First-principles data

formula, case, theory, remark, result
gaseous NHCl⁺, "triplet, cation of: chlorohydridonitrogen", ωB97X-D3(BJ), a ground state's spin is unsure, interatomic distance d(N-H) 1.034 Å; interatomic distance d(N-Cl) 1.515 Å; Cl-N-H bond angle 135 deg
"ZrO2:Ba (Pca2₁, 3.12% cation-site substitution, 1.56% of O sites vacant for charge balance)", "film orientation (001), biaxial strain -1%, alloy model: one Zr31BaO63 SQS, domain state: single, tensor axes: 1 = long axis, 3 = P direction from the fluorite reference", r²SCAN+rVV10, -, "clamped-ion piezoelectric constant e33 0.63 C/m2; internal-strain term of e33 -1.96 C/m2; elastic stiffness coefficient C33, clamped-ion contribution 414 GPa"
"self-supporting (101)-cut sheet of orthorhombic HfO2 (polar space group Pmn2_1, No. 31) made up of 8 layers of cations", "indexed using lattice constants 3.4 × 5.1 × 3.8 Å, uncoated, each face named for its polarity prior to relaxation", PBEsol on r²SCAN+rVV10 geometries, "not checked against measurements; the film left that phase as it relaxed, and what it became depends on the search", "surface excess energy per unit area relative to the parent crystal, averaged over both sides 1.643 J/m^2; ΔE vs. bulk monoclinic (P21/c) 450.2 meV per cation; electron potential energy in vacuum outside the positive polar surface minus that outside the negative one 0.06 eV"
"amorphous mixed oxide of indium, gallium and zinc in the atomic proportions 2:1:1", "O atom (bonded to 3 In and 1 Zn; 2.79 Å from the defect) at interstitial H (charge -1; as H on metal; nearest metals In at 1.8 Å, Zn at 1.9 Å, Zn at 1.9 Å, Zn at 2.3 Å and Ga at 3.2 Å)", LAK on r²SCAN geometries, such values missed their lab check; a learned potential made the glass; usually not the lowest form at this charge, electric quadrupole coupling constant C_Q of the O-17 nucleus 3.49 MHz
polar o-ZrO2 with 6.25% of the cations replaced by Si, "film orientation (111), biaxial strain +1%, one Zr30Si2O64 SQS, switching path: uniform, polar ↔ spacer layer swap", r²SCAN+rVV10, the polar phase is strongly distorted, "average anion displacement during polarization switching, measured against the cations 0.415 Å; Z* of an anion averaged over its travel -1.96 e"
wet-chemical oxidation of the silicon–germanium bond in SiH(GeH3)(OH)–GeH3 (SiGe cluster model) by aqueous peracetic acid, multistep oxidation in 1 M etchant with 3 extra explicit solvent waters, LC-ωPBE-D3(BJ)/SMD//B3LYP-D4, "this method missed its lab check; in ωB97M-V/SMD it lies below a neighboring minimum, so is no barrier from that side", "ΔG‡(TS1) relative to separated reactants (Si–O formation + 2 H transfers, 25 °C) 67.3 kJ/mol; ΔG‡ of TS2 (2 H transfers) measured from the separated reactants at 25 °C 66.3 kJ/mol"
α-cristobalite SiO2(101) slab with 4.9 single Si–OH groups per square nanometer of surface, "reaction O-H* + GeCl4 → O-GeCl3* + HCl (first ligand exchange), simulation cell of area 1.63 nm²", transition-state theory on rev-vdW-DF2//r²SCAN+rVV10, r2SCAN+rVV10 missed its lab check on barriers; a higher saddle may lie on the way, log10 of the pseudo-first-order rate constant (s⁻¹) for reaction of a free site with the gas at 1 Torr and 100 °C -5.4; log10 of the pseudo-first-order rate constant (s⁻¹) for reaction of a free site with the gas at 1 Torr and 200 °C -4.1; log10 of the pseudo-first-order rate constant (s⁻¹) for reaction of a free site with the gas at 1 Torr and 300 °C -3.3; log10 of the pseudo-first-order rate constant (s⁻¹) for reaction of a free site with the gas at 1 Torr and 400 °C -2.6; log10(k/s⁻¹) from the adsorbed state at 100 °C 1.2; log10(k/s⁻¹) from the adsorbed state at 200 °C 3.4
theta-Al2O3, "fluorine interstitial migration, path: the lowest for long-range travel along one line, charge -1", GGA-PBEsol, not checked against measurements, "minimum eigenvalue of ΔPij = Pij(saddle) − ⟨Pij(ground state)⟩, averaged over orientations, P being the elastic dipole tensor (positive for expansion) -10.6 eV; second-largest eigenvalue of the migration dipole tensor P_sad − ⟨Pgs⟩, ground state averaged over its orientations, positive sign for dilation -0.4 eV; largest principal value of the saddle-point elastic dipole tensor relative to the orientationally averaged ground-state dipole tensor (positive for lattice expansion) 4.5 eV"